Computed values

Calculations on InGe2TaO8 (I-4m2) with DFT (r2SCAN) yield a modulus of rigidity (G) of 88.0 GPa, a Young's modulus E of 233 GPa, a lateral contraction ratio ν of 0.33, a density of 6.91 g/cm3, a bulk modulus of 220 GPa and a universal anisotropy of 1.0.